DFT-r2SCAN gives a S-for-O substitution next to a Zn-for-Ga substitution in β-gallia (+1 charge state, on the oxygen site coordinated by 3 Ga at 1.84 to 1.94 Å and the gallium site coordinated by 6 O at 1.94 to 2.07 Å) (remark: such values missed their lab check, which had only other elements) an initial-state Ga 2p BE shift vs. pristine bulk (one atom, 2.6 Å from defect center) of 0.52 eV, an initial-state Ga 2p BE shift vs. pristine bulk (one atom, 2.8 Å from defect center) of 0.28 eV, an initial-state Ga 2p BE shift vs. pristine bulk (one atom, 2.9 Å from defect center) of 0.86 eV, an initial-state Ga 2p BE shift vs. pristine bulk (one atom, 3.6 Å from defect center) of 0.76 eV, an initial-state Ga 2p BE shift vs. pristine bulk (one atom, 3.9 Å from defect center) of 0.02 eV and an initial-state Ga 2p BE shift vs. pristine bulk (one atom, 4.0 Å from defect center) of 0.76 eV.
DFT-r2SCAN gives an In-for-Ga substitution next to interstitial Be in wurtzite gallium(III) nitride (P6$_{3}$mc) (charge state +2) (remark: such values missed their lab check, which had only other elements) an initial-state Ga 2p core-level shift (CLS) in binding energy vs. pristine bulk, mean over 2 atoms 2.0 Å from the defect centre of 1.35 eV, an initial-state Ga 2p BE shift vs. pristine bulk (one atom, 2.3 Å from defect center) of 1.01 eV, a Ga 2p BE(defective) − BE(pristine), initial state only, 2-atom mean for the lower-valued of 2 kinds of site at 3.9 Å from the defect centre of 0.99 eV and a Ga 2p BE(defective) − BE(pristine), initial state only, single atom, higher-valued of 2 kinds of site at 3.9 Å from the defect centre of 1.34 eV.
DFT-r2SCAN gives a C-for-As substitution next to a Se-for-As substitution in zinc-blende gallium(III) arsenide (charge state 0) (remark: such values missed their lab check, which had only other elements; one k-point can split like atoms by about 0.3 eV) an initial-state Ga 2p BE shift vs. pristine bulk (one atom, 1.3 Å from defect center) of 0.27 eV, an initial-state Ga 2p core-level shift (CLS) in binding energy vs. pristine bulk, mean over 2 atoms 2.8 Å from the defect centre of -0.08 eV, an initial-state Ga 2p core-level shift (CLS) in binding energy vs. pristine bulk, mean over 2 atoms 3.3 Å from the defect centre of 0.34 eV, an initial-state Ga 2p BE shift vs. pristine bulk (one atom, 3.8 Å from defect center) of -0.10 eV, an initial-state Ga 2p BE shift vs. pristine bulk (one atom, 4.3 Å from defect center) of 0.45 eV and an initial-state Ga 2p core-level shift (CLS) in binding energy vs. pristine bulk, mean over 2 atoms 5.8 Å from the defect centre of -0.12 eV.